Calculated properties

1. NiTiB$_3$ in Cmcm: r²SCAN shear modulus 185 GPa, Young's modulus (Y) 449 GPa
2. Ru$_7$W in P-6m2: r²SCAN shear modulus 197.6 GPa, Young's modulus (Y) 496 GPa
3. SnMnTl$_2$Te$_4$ in I-42m: r2SCAN+rVV10 shear modulus 15 GPa, Young's modulus (Y) 37 GPa
4. Al$_2$Co$_3$Fe in P-3m1: r²SCAN shear modulus 118 GPa, Young's modulus (Y) 294 GPa